Computed values

CSi in P6<sub>3</sub>mc, no. 186, single Shockley stacking fault (1SSF) (3,1) on the (0001) plane, 4H polytype, Zhdanov numbers counted towards the Si face | PBEsol on r²SCAN geometries | potential energy offset for electrons across the fault, cation-face side minus anion-face side: -0.001 eV